[MEAM (force field)] Fe₅Ni intermetallic (space group R3̄m), -0.8% biaxial strain in the (11-20) plane: energy relative to the unstrained cell = 0.822 meV/atom, mean in-plane stress, positive in tension = -1.252 GPa
[PET-MAD-S 1.6 (machine-learned potential)] Hf₃Zr₃N₄O₆ (space group Cm), +3% uniaxial strain along [010], other dimensions held: energy relative to the unstrained cell = 11.04 meV/atom, uniaxial stress, positive in tension = 8.136 GPa
[DFT-PBEsol] SnSi9C2 (space group Cm), -2% uniaxial strain along [010] (remark: doubtful): energy relative to the unstrained cell = 3.217 meV/atom
[PET-OMAD-S (machine-learned potential)] tantalum vanadium oxide TaVO₅ (space group Cm), +4.5% uniaxial strain along [100], other dimensions held: energy relative to the unstrained cell = 21.39 meV/atom, uniaxial stress, positive in tension = 11.40 GPa
[CHGNet 0.3.0+D3(BJ) (machine-learned potential)] ε-indium monoselenide, +1% biaxial strain in the (0001) plane: energy relative to the unstrained cell = 0.804 meV/atom, mean in-plane stress, positive in tension = 0.353 GPa
[DFT-PBE] α-cristobalite SiO2 (space group P41212), +2.4% biaxial strain in the (001) plane: energy relative to the unstrained cell = 2.253 meV/atom, mean in-plane stress, positive in tension = 1.293 GPa
[MEAM (force field)] MnFeCoNi intermetallic (space group P2/m), -2.25% biaxial strain in the (001) plane: energy relative to the unstrained cell = 13.24 meV/atom, mean in-plane stress, positive in tension = -8.674 GPa
[MEAM (force field)] Mn₃Fe₈Co intermetallic (space group R32), -2.25% uniaxial strain along [1-100]: energy relative to the unstrained cell = 1.914 meV/atom, uniaxial stress, positive in tension = -2.826 GPa
[revPBE+D3(BJ)] LiAgGeS₃ (space group P2₁), +1% biaxial strain in the (001) plane: energy relative to the unstrained cell = 0.687 meV/atom, mean in-plane stress, positive in tension = 0.550 GPa
[PET-OMAD-S (machine-learned potential)] In₂AlPSb₂ (space group Cm), +1.6% biaxial strain in the (001) plane: energy relative to the unstrained cell = 3.470 meV/atom, mean in-plane stress, positive in tension = 1.189 GPa
[DFT-PBEsol] WZ aluminum arsenide, +1.5% biaxial strain in the (0001) plane: energy relative to the unstrained cell = 4.940 meV/atom, mean in-plane stress, positive in tension = 2.298 GPa
[SevenNet-0 (machine-learned potential)] WGeSi (space group Cm), +3% uniaxial strain along [010], other dimensions held: energy relative to the unstrained cell = 9.571 meV/atom, uniaxial stress, positive in tension = 6.810 GPa
[SevenNet-l3i5 (machine-learned potential)] GeSiO4 (space group C2), +1.6% biaxial strain in the (001) plane, other dimensions held: energy relative to the unstrained cell = 1.757 meV/atom, mean in-plane stress, positive in tension = 1.058 GPa
[MACE-MPA-0 (machine-learned potential)] Mg₃Sb₂P₄ (space group P4̄3m), +3.6% biaxial strain in the (001) plane: energy relative to the unstrained cell = 11.84 meV/atom, mean in-plane stress, positive in tension = 2.124 GPa
[DFT-PBEsol] ZrNb₃Si₂Ge₂ (space group Pmm2), +1.6% biaxial strain in the (001) plane (remark: doubtful): energy relative to the unstrained cell = 8.602 meV/atom
[PBE+D3(BJ)] TiSn₂S₃Se₃ (space group P3m1), -0.75% biaxial strain in the (0001) plane: energy relative to the unstrained cell = 1.208 meV/atom, mean in-plane stress, positive in tension = -1.089 GPa
[CHGNet 0.3.0 (machine-learned potential)] β-MoGe2 (space group I4/mmm), +1% biaxial strain in the (001) plane, other dimensions held: energy relative to the unstrained cell = 2.675 meV/atom, mean in-plane stress, positive in tension = 2.680 GPa
[DFT-PBEsol] AgCuAl intermetallic (space group P3m1), +2.4% uniaxial strain along [0001], other dimensions held (remark: doubtful): energy relative to the unstrained cell = 4.999 meV/atom
[PET-OMat-S+D3(BJ) (machine-learned potential)] hafnium platinum silicide HfPtSi (space group Pnma), +1% biaxial strain in the (001) plane: energy relative to the unstrained cell = 3.596 meV/atom, mean in-plane stress, positive in tension = 3.580 GPa
[SevenNet-l3i5 (machine-learned potential)] CoCu₅Sn₆ intermetallic (space group R3̄), -3% biaxial strain in the (0001) plane: energy relative to the unstrained cell = 11.93 meV/atom, mean in-plane stress, positive in tension = -3.332 GPa
[EAM (force field)] TiMoCo₄ intermetallic (space group F4̄3m), +1% uniaxial strain along [111]: energy relative to the unstrained cell = 0.858 meV/atom, uniaxial stress, positive in tension = 2.058 GPa
[DFT-PBEsol] cadmium zinc oxide Cd₄ZnO₅ (space group R3̄m), -0.8% biaxial strain in the (0001) plane: energy relative to the unstrained cell = 1.158 meV/atom, mean in-plane stress, positive in tension = -1.715 GPa
[GFN1-xTB (tight binding)] titanium vanadium nitride Ti₄VN₅ (space group R3̄m), +0.75% biaxial strain in the (11-20) plane: energy relative to the unstrained cell = 1.137 meV/atom, mean in-plane stress, positive in tension = 2.495 GPa
[MACE-MPA-0 (machine-learned potential)] cobalt(II) telluride (space group P6₃/mmc), +1.5% biaxial strain in the (0001) plane, other dimensions held: energy relative to the unstrained cell = 5.748 meV/atom, mean in-plane stress, positive in tension = 3.358 GPa